Computed values

- Zn3Ni8Zr [P3m1]: TASK DOS near EF (about ±0.4 eV) 0.912 states/eV per atom
- TaSiGe2 [P-4m2]: DFT-HSE06 DOS near EF (about ±0.4 eV) 0.574 states/eV per atom
- NbTi3ZrN5 [R3m], V_N^0 (site 2 of 5), 40-atom cell: DFT-PBEsol DOS near EF (about ±0.4 eV) 0.403 states/eV per atom
- Al4PtSi [R-3m], Si_i^0, 24-atom cell: DFT-PBEsol (remark: doubtful) DOS near EF (about ±0.4 eV) 0.268 states/eV per atom
- Pd5Ba [P6/mmm], Au_Pd (8-fold site), 1 in 30: GAM DOS near EF (about ±0.4 eV) 0.861 states/eV per atom
- 4H-Ag, Mg_Ag (site 1 of 2), 1 in 48: DFT (LDA) DOS near EF (about ±0.4 eV) 0.265 states/eV per atom
- WPt2 [Immm], Pb substituting for W, 1 in 9: r2SCAN+rVV10 DOS near EF (about ±0.4 eV) 0.489 states/eV per atom
- La4As2SbBi [P2/m]: DFT-PBEsol (remark: doubtful: the average over energy may be far from the value at the Fermi level itself, and can even change the other way) DOS near EF (about ±0.4 eV) 0.230 states/eV per atom